Simulation summary

YScC3N6 (Cm), 1 + 1 superlattice; PET-OMAD-S (machine-learned potential); volume: 11.6 Å³/atom
ordered Sr0.5Ca0.5F2 (P4/mmm), 3 + 3 superlattice; DD-PBE0; theoretical band gap: 12.19 eV